Simulation summary

When the (110) facet of tetragonal FeSbO4 in I41md (t_film = 9.4 Å) is calculated with CHGNet 0.3.0 (machine-learned potential), the surface energy σ is 0.8 J/m².
When the (10-10) surface of L11 NiCu in R-3m (6.4 Å film) is calculated with DFT-LDA (remark: doubtful: it includes the strain energy of another functional's geometry), the surface energy σ is 2.6 J/m².
Measurements on Ag (Fm-3m) find a mean surface energy of 1.14 J/m² (crystal-vapor). We ran DFT (PBEsol) on the (111) facet of Ag (t_film = 7.2 Å) (remark: doubtful: it includes the strain energy of another functional's geometry) and found that its surface energy σ is 1.0 J/m².
When the (010) facet of monoclinic NbW2SiGe5 in Cm (t_film = 9.3 Å) is calculated with DFT (r2SCAN) (remark: doubtful: it includes the strain energy of another functional's geometry), the surface energy σ is 1.9 J/m².
When the (110) facet of tetragonal YSc2N3 (yttrium scandium nitride) in I4/mmm (t_film = 9.3 Å) is calculated with PET-OMAD-S+D3(BJ) (machine-learned potential), the surface energy σ is 1.7 J/m².
We ran DFT (r2SCAN) on the (10-10) facet of trigonal Ti3CN2 in P-3m1 (t_film = 7.9 Å) and found that its surface energy σ is 3.2 J/m².
When the (101) surface of Mg2Zn in I4/mmm (9.3 Å film) is calculated with DFT (PBE), the surface energy σ is 0.8 J/m².
We ran DFT (PBEsol) on the (001) facet of monoclinic intermetallic Cu3Al2 in C2/m (t_film = 10.3 Å) and found that its surface energy σ is 1.5 J/m².